Computed values

HfGeS (P4/nmm) by DFT-r2SCAN → DOS(EF) (with SOC) 0.12 per eV per atom
FeSi-type osmium monosilicide (#198), conduction-band electrons by HSE06 with spin–orbit coupling → S (300 K, doping 1e+18 cm⁻³) -679 μV K⁻¹, S (300 K, doping 1e+19 cm⁻³) -481 μV K⁻¹, S (300 K, doping 1e+20 cm⁻³) -289 μV K⁻¹, S (300 K, doping 1e+21 cm⁻³) -122 μV K⁻¹
Sr3IrO6 (R-3) by DFT-r2SCAN → calculated E_gap 0.9 eV
monoclinic VO(SeO3) (vanadyl selenite) (#14), at 300 K by r2SCAN+U → κ_lat 3.6 W m⁻¹ K⁻¹, isotopically pure κph 3.6 W m⁻¹ K⁻¹, lattice thermal conductivity κL for 100 nm grains 2.7 W m⁻¹ K⁻¹, phonon thermal diffusivity Dph 1.5 mm²/s, CV 2.35 MJ/(m³ K), anharmonic linewidth/frequency (heat-capacity-weighted, %) 2.3